First-principles data

Compound	Symmetry	System	Functional	Remark	Result	measured
AlAs3NaSb	Pnma	temperature: 300	r2SCAN+rVV10	-	r2SCAN Boltzmann-transport lattice thermal conductivity κ_l along the best-conducting direction at 300 K 2.16 W m-1 K-1; direction-averaged phonon thermal conductivity of the isotopically pure crystal at 300 K from the Boltzmann transport equation with r2SCAN 1.15 W m-1 K-1; relative weight of four-phonon processes in the scattering of heat-conducting phonons at 300 K (r2SCAN Boltzmann transport) 27.4 %; phonon MFP at 50% of cumulative κ_L at 300 K from the Boltzmann transport equation with r2SCAN 7.3 nm; κ_L along a at 300 K (BTE, r2SCAN) 0.54 W m-1 K-1; component of the lattice thermal conductivity tensor along b at 300 K (DFT-r2SCAN, BTE) 2.16 W m-1 K-1	-
chalcopyrite AlGaP2	-	temperature: 300	DFT-r2SCAN	-	r2SCAN Boltzmann-transport lattice thermal conductivity κ_l along the best-conducting direction at 300 K 46.64 W m-1 K-1; direction-averaged phonon thermal conductivity of the isotopically pure crystal at 300 K from the Boltzmann transport equation with r2SCAN 46.44 W m-1 K-1; relative weight of four-phonon processes in the scattering of heat-conducting phonons at 300 K (r2SCAN Boltzmann transport) 6.0 %; phonon MFP at 50% of cumulative κ_L at 300 K from the Boltzmann transport equation with r2SCAN 833.9 nm; κ_L along a at 300 K (BTE, r2SCAN) 45.02 W m-1 K-1; component of the lattice thermal conductivity tensor along b at 300 K (DFT-r2SCAN, BTE) 45.02 W m-1 K-1	-
Mg2O4Si	Fd-3m	-	DFT-r2SCAN	-	r2SCAN Boltzmann-transport lattice thermal conductivity κ_l along the best-conducting direction at 300 K 33.37 W m-1 K-1; r2SCAN isotope effect P = (κ_pure − κ_nat)/κ_nat on the lattice thermal conductivity at 300 K 3.4 %	-
Al2Cs2OSe3	P-1	temperature: 300	DFT-r2SCAN	-	r2SCAN Boltzmann-transport lattice thermal conductivity κ_l along the best-conducting direction at 300 K 0.82 W m-1 K-1; direction-averaged phonon thermal conductivity of the isotopically pure crystal at 300 K from the Boltzmann transport equation with r2SCAN 0.42 W m-1 K-1; relative weight of four-phonon processes in the scattering of heat-conducting phonons at 300 K (r2SCAN Boltzmann transport) 19.0 %; phonon MFP at 50% of cumulative κ_L at 300 K from the Boltzmann transport equation with r2SCAN 2.2 nm; κ_L along a at 300 K (BTE, r2SCAN) 0.29 W m-1 K-1; component of the lattice thermal conductivity tensor along b at 300 K (DFT-r2SCAN, BTE) 0.29 W m-1 K-1	-
GeSi3C4	Pmn21	temperature: 300	DFT-r2SCAN	-	r2SCAN Boltzmann-transport lattice thermal conductivity κ_l along the best-conducting direction at 300 K 206.96 W m-1 K-1; direction-averaged phonon thermal conductivity of the isotopically pure crystal at 300 K from the Boltzmann transport equation with r2SCAN 237.31 W m-1 K-1; relative weight of four-phonon processes in the scattering of heat-conducting phonons at 300 K (r2SCAN Boltzmann transport) 1.0 %; phonon MFP at 50% of cumulative κ_L at 300 K from the Boltzmann transport equation with r2SCAN 1015.4 nm; κ_L along a at 300 K (BTE, r2SCAN) 202.40 W m-1 K-1; component of the lattice thermal conductivity tensor along b at 300 K (DFT-r2SCAN, BTE) 188.36 W m-1 K-1	-
GeTe3Tl3	R-3	temperature: 300	r2SCAN+rVV10	-	r2SCAN Boltzmann-transport lattice thermal conductivity κ_l along the best-conducting direction at 300 K 0.28 W m-1 K-1; direction-averaged phonon thermal conductivity of the isotopically pure crystal at 300 K from the Boltzmann transport equation with r2SCAN 0.26 W m-1 K-1; relative weight of four-phonon processes in the scattering of heat-conducting phonons at 300 K (r2SCAN Boltzmann transport) 20.2 %; phonon MFP at 50% of cumulative κ_L at 300 K from the Boltzmann transport equation with r2SCAN 7.3 nm; κ_L along a at 300 K (BTE, r2SCAN) 0.28 W m-1 K-1; component of the lattice thermal conductivity tensor along b at 300 K (DFT-r2SCAN, BTE) 0.28 W m-1 K-1	-
RbInSb4	C2	temperature: 300	r2SCAN+rVV10	-	r2SCAN Boltzmann-transport lattice thermal conductivity κ_l along the best-conducting direction at 300 K 1.35 W m-1 K-1; direction-averaged phonon thermal conductivity of the isotopically pure crystal at 300 K from the Boltzmann transport equation with r2SCAN 0.82 W m-1 K-1; relative weight of four-phonon processes in the scattering of heat-conducting phonons at 300 K (r2SCAN Boltzmann transport) 17.0 %; phonon MFP at 50% of cumulative κ_L at 300 K from the Boltzmann transport equation with r2SCAN 18.4 nm; κ_L along a at 300 K (BTE, r2SCAN) 1.35 W m-1 K-1; component of the lattice thermal conductivity tensor along b at 300 K (DFT-r2SCAN, BTE) 0.76 W m-1 K-1	-
Ge	-	-	DFT-r2SCAN	-	r2SCAN Boltzmann-transport lattice thermal conductivity κ_l along the best-conducting direction at 300 K 62.39 W m-1 K-1	-
Zn2SnGeAs4	I-4	-	DFT-r2SCAN	-	r2SCAN Boltzmann-transport lattice thermal conductivity κ_l along the best-conducting direction at 300 K 16.24 W m-1 K-1; r2SCAN isotope effect P = (κ_pure − κ_nat)/κ_nat on the lattice thermal conductivity at 300 K 2.5 %	-
BBe2CuS4	Pnma	-	r2SCAN+rVV10	-	r2SCAN Boltzmann-transport lattice thermal conductivity κ_l along the best-conducting direction at 300 K 5.42 W m-1 K-1	-
ILaMgO6	P312	temperature: 300	DFT-r2SCAN	-	r2SCAN Boltzmann-transport lattice thermal conductivity κ_l along the best-conducting direction at 300 K 6.39 W m-1 K-1; direction-averaged phonon thermal conductivity of the isotopically pure crystal at 300 K from the Boltzmann transport equation with r2SCAN 6.36 W m-1 K-1; relative weight of four-phonon processes in the scattering of heat-conducting phonons at 300 K (r2SCAN Boltzmann transport) 3.8 %; phonon MFP at 50% of cumulative κ_L at 300 K from the Boltzmann transport equation with r2SCAN 29.8 nm; κ_L along a at 300 K (BTE, r2SCAN) 6.39 W m-1 K-1; component of the lattice thermal conductivity tensor along b at 300 K (DFT-r2SCAN, BTE) 6.39 W m-1 K-1	-
LiMgTa2O4F	P-6c2	temperature: 300	DFT-r2SCAN	-	r2SCAN Boltzmann-transport lattice thermal conductivity κ_l along the best-conducting direction at 300 K 18.51 W m-1 K-1; direction-averaged phonon thermal conductivity of the isotopically pure crystal at 300 K from the Boltzmann transport equation with r2SCAN 13.76 W m-1 K-1; relative weight of four-phonon processes in the scattering of heat-conducting phonons at 300 K (r2SCAN Boltzmann transport) 7.7 %; phonon MFP at 50% of cumulative κ_L at 300 K from the Boltzmann transport equation with r2SCAN 47.0 nm; κ_L along a at 300 K (BTE, r2SCAN) 18.51 W m-1 K-1; component of the lattice thermal conductivity tensor along b at 300 K (DFT-r2SCAN, BTE) 18.51 W m-1 K-1	-
Be3CoS4	I-42m	temperature: 300	DFT-r2SCAN	without scattering by spins	r2SCAN Boltzmann-transport lattice thermal conductivity κ_l along the best-conducting direction at 300 K 45.79 W m-1 K-1; direction-averaged phonon thermal conductivity of the isotopically pure crystal at 300 K from the Boltzmann transport equation with r2SCAN 42.75 W m-1 K-1; κ_L along a at 300 K (BTE, r2SCAN) 45.79 W m-1 K-1; component of the lattice thermal conductivity tensor along b at 300 K (DFT-r2SCAN, BTE) 45.79 W m-1 K-1; κ_L along c at 300 K (r2SCAN-BTE) 34.31 W m-1 K-1	-
HgZnTe2 (mercury zinc telluride)	Ibam	-	r2SCAN+rVV10	-	r2SCAN Boltzmann-transport lattice thermal conductivity κ_l along the best-conducting direction at 300 K 1.63 W m-1 K-1	-
Ca2Si (calcium silicide)	Fm-3m	temperature: 300	DFT-r2SCAN	-	r2SCAN Boltzmann-transport lattice thermal conductivity κ_l along the best-conducting direction at 300 K 8.94 W m-1 K-1; direction-averaged phonon thermal conductivity of the isotopically pure crystal at 300 K from the Boltzmann transport equation with r2SCAN 9.16 W m-1 K-1; relative weight of four-phonon processes in the scattering of heat-conducting phonons at 300 K (r2SCAN Boltzmann transport) 5.0 %; phonon MFP at 50% of cumulative κ_L at 300 K from the Boltzmann transport equation with r2SCAN 38.7 nm; κ_L along a at 300 K (BTE, r2SCAN) 8.94 W m-1 K-1; component of the lattice thermal conductivity tensor along b at 300 K (DFT-r2SCAN, BTE) 8.94 W m-1 K-1	-
Ag2MgSnTe4 (silver magnesium tin telluride)	I-42m	temperature: 300	DFT-r2SCAN	-	r2SCAN Boltzmann-transport lattice thermal conductivity κ_l along the best-conducting direction at 300 K 1.34 W m-1 K-1; direction-averaged phonon thermal conductivity of the isotopically pure crystal at 300 K from the Boltzmann transport equation with r2SCAN 1.25 W m-1 K-1; Γ_4ph/Γ_total of heat-carrying phonons (r2SCAN, 300 K) 29 %; phonon MFP at 50% of cumulative κ_L at 300 K from the Boltzmann transport equation with r2SCAN 51.6 nm; κ_L along a at 300 K (BTE, r2SCAN) 1.34 W m-1 K-1; component of the lattice thermal conductivity tensor along b at 300 K (DFT-r2SCAN, BTE) 1.34 W m-1 K-1	-
zinc blende OZn	-	temperature: 300	DFT-r2SCAN	-	r2SCAN Boltzmann-transport lattice thermal conductivity κ_l along the best-conducting direction at 300 K 52.95 W m-1 K-1; direction-averaged phonon thermal conductivity of the isotopically pure crystal at 300 K from the Boltzmann transport equation with r2SCAN 59.49 W m-1 K-1; relative weight of four-phonon processes in the scattering of heat-conducting phonons at 300 K (r2SCAN Boltzmann transport) 13.9 %; phonon MFP at 50% of cumulative κ_L at 300 K from the Boltzmann transport equation with r2SCAN 122.6 nm; κ_L along a at 300 K (BTE, r2SCAN) 52.95 W m-1 K-1; component of the lattice thermal conductivity tensor along b at 300 K (DFT-r2SCAN, BTE) 52.95 W m-1 K-1	OZn (wurtzite, P63mc): thermal conductivity = 60 W/(m K) (in the basal plane)
C4GaNSi4	R3m	temperature: 300	DFT-r2SCAN	-	r2SCAN Boltzmann-transport lattice thermal conductivity κ_l along the best-conducting direction at 300 K 216.39 W m-1 K-1; direction-averaged phonon thermal conductivity of the isotopically pure crystal at 300 K from the Boltzmann transport equation with r2SCAN 187.43 W m-1 K-1; relative weight of four-phonon processes in the scattering of heat-conducting phonons at 300 K (r2SCAN Boltzmann transport) 1.6 %; phonon MFP at 50% of cumulative κ_L at 300 K from the Boltzmann transport equation with r2SCAN 264.1 nm; κ_L along a at 300 K (BTE, r2SCAN) 216.39 W m-1 K-1; component of the lattice thermal conductivity tensor along b at 300 K (DFT-r2SCAN, BTE) 216.39 W m-1 K-1	-
AgInTe2 (silver indium telluride)	Pna2_1	temperature: 300	r2SCAN+rVV10	-	r2SCAN Boltzmann-transport lattice thermal conductivity κ_l along the best-conducting direction at 300 K 1.32 W m-1 K-1; direction-averaged phonon thermal conductivity of the isotopically pure crystal at 300 K from the Boltzmann transport equation with r2SCAN 1.23 W m-1 K-1; relative weight of four-phonon processes in the scattering of heat-conducting phonons at 300 K (r2SCAN Boltzmann transport) 31.0 %; phonon MFP at 50% of cumulative κ_L at 300 K from the Boltzmann transport equation with r2SCAN 69.5 nm; κ_L along a at 300 K (BTE, r2SCAN) 1.16 W m-1 K-1; component of the lattice thermal conductivity tensor along b at 300 K (DFT-r2SCAN, BTE) 1.21 W m-1 K-1	AgInTe2 (chalcopyrite, I-42d): thermal conductivity = 0.015 W/(cm K)
AsBeLuTe	P3m1	temperature: 300	DFT-r2SCAN	-	r2SCAN Boltzmann-transport lattice thermal conductivity κ_l along the best-conducting direction at 300 K 9.04 W m-1 K-1; direction-averaged phonon thermal conductivity of the isotopically pure crystal at 300 K from the Boltzmann transport equation with r2SCAN 8.92 W m-1 K-1; relative weight of four-phonon processes in the scattering of heat-conducting phonons at 300 K (r2SCAN Boltzmann transport) 6.6 %; phonon MFP at 50% of cumulative κ_L at 300 K from the Boltzmann transport equation with r2SCAN 70.2 nm; κ_L along a at 300 K (BTE, r2SCAN) 9.04 W m-1 K-1; component of the lattice thermal conductivity tensor along b at 300 K (DFT-r2SCAN, BTE) 9.04 W m-1 K-1	-
cristobalite-like BO4P	-	temperature: 300	r2SCAN+rVV10	-	r2SCAN Boltzmann-transport lattice thermal conductivity κ_l along the best-conducting direction at 300 K 60.14 W m-1 K-1; direction-averaged phonon thermal conductivity of the isotopically pure crystal at 300 K from the Boltzmann transport equation with r2SCAN 58.20 W m-1 K-1; relative weight of four-phonon processes in the scattering of heat-conducting phonons at 300 K (r2SCAN Boltzmann transport) 7.6 %; phonon MFP at 50% of cumulative κ_L at 300 K from the Boltzmann transport equation with r2SCAN 56.0 nm; κ_L along a at 300 K (BTE, r2SCAN) 60.14 W m-1 K-1; component of the lattice thermal conductivity tensor along b at 300 K (DFT-r2SCAN, BTE) 60.14 W m-1 K-1	-
RaMnO3	P63/mmc	temperature: 300	DFT-r2SCAN	without scattering by spins	r2SCAN Boltzmann-transport lattice thermal conductivity κ_l along the best-conducting direction at 300 K 46.61 W m-1 K-1; direction-averaged phonon thermal conductivity of the isotopically pure crystal at 300 K from the Boltzmann transport equation with r2SCAN 17.85 W m-1 K-1; κ_L along a at 300 K (BTE, r2SCAN) 3.39 W m-1 K-1; component of the lattice thermal conductivity tensor along b at 300 K (DFT-r2SCAN, BTE) 3.39 W m-1 K-1; κ_L along c at 300 K (r2SCAN-BTE) 46.61 W m-1 K-1	-
SnTe (tin telluride)	Pnma	temperature: 300	r2SCAN+rVV10	-	r2SCAN Boltzmann-transport lattice thermal conductivity κ_l along the best-conducting direction at 300 K 2.11 W m-1 K-1; direction-averaged phonon thermal conductivity of the isotopically pure crystal at 300 K from the Boltzmann transport equation with r2SCAN 1.40 W m-1 K-1; relative weight of four-phonon processes in the scattering of heat-conducting phonons at 300 K (r2SCAN Boltzmann transport) 24.0 %; phonon MFP at 50% of cumulative κ_L at 300 K from the Boltzmann transport equation with r2SCAN 9.8 nm; κ_L along a at 300 K (BTE, r2SCAN) 0.68 W m-1 K-1; component of the lattice thermal conductivity tensor along b at 300 K (DFT-r2SCAN, BTE) 2.11 W m-1 K-1	SnTe (Fm-3m): thermal conductivity = 9.1 W/(m K) (300 K)
Ga2PSb	I-42d	temperature: 300	r2SCAN+rVV10	-	r2SCAN Boltzmann-transport lattice thermal conductivity κ_l along the best-conducting direction at 300 K 29.22 W m-1 K-1; direction-averaged phonon thermal conductivity of the isotopically pure crystal at 300 K from the Boltzmann transport equation with r2SCAN 29.07 W m-1 K-1; relative weight of four-phonon processes in the scattering of heat-conducting phonons at 300 K (r2SCAN Boltzmann transport) 13.1 %; phonon MFP at 50% of cumulative κ_L at 300 K from the Boltzmann transport equation with r2SCAN 286.8 nm; κ_L along a at 300 K (BTE, r2SCAN) 29.22 W m-1 K-1; component of the lattice thermal conductivity tensor along b at 300 K (DFT-r2SCAN, BTE) 29.22 W m-1 K-1	-
Be3SiAs2Te2	P-4m2	temperature: 300	DFT-r2SCAN	-	r2SCAN Boltzmann-transport lattice thermal conductivity κ_l along the best-conducting direction at 300 K 70.51 W m-1 K-1; direction-averaged phonon thermal conductivity of the isotopically pure crystal at 300 K from the Boltzmann transport equation with r2SCAN 77.72 W m-1 K-1; relative weight of four-phonon processes in the scattering of heat-conducting phonons at 300 K (r2SCAN Boltzmann transport) 11.8 %; phonon MFP at 50% of cumulative κ_L at 300 K from the Boltzmann transport equation with r2SCAN 179.0 nm; κ_L along a at 300 K (BTE, r2SCAN) 70.51 W m-1 K-1; component of the lattice thermal conductivity tensor along b at 300 K (DFT-r2SCAN, BTE) 70.51 W m-1 K-1	-
B2GeO6Zn	R-3	temperature: 300, grain: 20	DFT-r2SCAN	-	r2SCAN Boltzmann-transport lattice thermal conductivity κ_l along the best-conducting direction at 300 K 12.61 W m-1 K-1; direction-averaged phonon thermal conductivity of the isotopically pure crystal at 300 K from the Boltzmann transport equation with r2SCAN 11.69 W m-1 K-1; relative weight of four-phonon processes in the scattering of heat-conducting phonons at 300 K (r2SCAN Boltzmann transport) 7.1 %; phonon MFP at 50% of cumulative κ_L at 300 K from the Boltzmann transport equation with r2SCAN 35.8 nm; κ_L along a at 300 K (BTE, r2SCAN) 12.61 W m-1 K-1; component of the lattice thermal conductivity tensor along b at 300 K (DFT-r2SCAN, BTE) 12.61 W m-1 K-1	-
LaFe3IrSb12 (lanthanum iron iridium antimonide)	R-3	temperature: 300	DFT-r2SCAN	-	r2SCAN Boltzmann-transport lattice thermal conductivity κ_l along the best-conducting direction at 300 K 3.37 W m-1 K-1; direction-averaged phonon thermal conductivity of the isotopically pure crystal at 300 K from the Boltzmann transport equation with r2SCAN 3.29 W m-1 K-1; relative weight of four-phonon processes in the scattering of heat-conducting phonons at 300 K (r2SCAN Boltzmann transport) 9.0 %; phonon MFP at 50% of cumulative κ_L at 300 K from the Boltzmann transport equation with r2SCAN 59.1 nm; κ_L along a at 300 K (BTE, r2SCAN) 3.22 W m-1 K-1; component of the lattice thermal conductivity tensor along b at 300 K (DFT-r2SCAN, BTE) 3.22 W m-1 K-1	-
AuInSiTe4	I-4	temperature: 300	DFT-r2SCAN	-	r2SCAN Boltzmann-transport lattice thermal conductivity κ_l along the best-conducting direction at 300 K 0.97 W m-1 K-1; direction-averaged phonon thermal conductivity of the isotopically pure crystal at 300 K from the Boltzmann transport equation with r2SCAN 0.91 W m-1 K-1; relative weight of four-phonon processes in the scattering of heat-conducting phonons at 300 K (r2SCAN Boltzmann transport) 17.1 %; phonon MFP at 50% of cumulative κ_L at 300 K from the Boltzmann transport equation with r2SCAN 48.5 nm; κ_L along a at 300 K (BTE, r2SCAN) 0.97 W m-1 K-1; component of the lattice thermal conductivity tensor along b at 300 K (DFT-r2SCAN, BTE) 0.97 W m-1 K-1	-
zinc blende GaN	-	temperature: 300, grain: 2	DFT-r2SCAN	-	r2SCAN Boltzmann-transport lattice thermal conductivity κ_l along the best-conducting direction at 300 K 223.79 W m-1 K-1; direction-averaged phonon thermal conductivity of the isotopically pure crystal at 300 K from the Boltzmann transport equation with r2SCAN 322.08 W m-1 K-1; relative weight of four-phonon processes in the scattering of heat-conducting phonons at 300 K (r2SCAN Boltzmann transport) 5.9 %; phonon MFP at 50% of cumulative κ_L at 300 K from the Boltzmann transport equation with r2SCAN 289.2 nm; κ_L along a at 300 K (BTE, r2SCAN) 223.79 W m-1 K-1; component of the lattice thermal conductivity tensor along b at 300 K (DFT-r2SCAN, BTE) 223.79 W m-1 K-1	GaN (P63mc): thermal conductivity = 2 W/(cm K) (single crystal, 1e+18 carriers per cm³, in the basal plane, 298 K, n-type, laser flash)
4H polytype of InSb	-	-	r2SCAN+rVV10	-	r2SCAN Boltzmann-transport lattice thermal conductivity κ_l along the best-conducting direction at 300 K 11.38 W m-1 K-1	-
CdGeRb2Te4	I-42m	temperature: 300	r2SCAN+rVV10	-	r2SCAN Boltzmann-transport lattice thermal conductivity κ_l along the best-conducting direction at 300 K 1.37 W m-1 K-1; direction-averaged phonon thermal conductivity of the isotopically pure crystal at 300 K from the Boltzmann transport equation with r2SCAN 0.93 W m-1 K-1; relative weight of four-phonon processes in the scattering of heat-conducting phonons at 300 K (r2SCAN Boltzmann transport) 10.3 %; phonon MFP at 50% of cumulative κ_L at 300 K from the Boltzmann transport equation with r2SCAN 15.1 nm; κ_L along a at 300 K (BTE, r2SCAN) 0.70 W m-1 K-1; component of the lattice thermal conductivity tensor along b at 300 K (DFT-r2SCAN, BTE) 0.70 W m-1 K-1	-
BiGaGe2Te6	R3	temperature: 300	r2SCAN+rVV10	-	r2SCAN Boltzmann-transport lattice thermal conductivity κ_l along the best-conducting direction at 300 K 1.45 W m-1 K-1; direction-averaged phonon thermal conductivity of the isotopically pure crystal at 300 K from the Boltzmann transport equation with r2SCAN 1.15 W m-1 K-1; relative weight of four-phonon processes in the scattering of heat-conducting phonons at 300 K (r2SCAN Boltzmann transport) 5.0 %; phonon MFP at 50% of cumulative κ_L at 300 K from the Boltzmann transport equation with r2SCAN 42.0 nm; κ_L along a at 300 K (BTE, r2SCAN) 1.45 W m-1 K-1; component of the lattice thermal conductivity tensor along b at 300 K (DFT-r2SCAN, BTE) 1.45 W m-1 K-1	-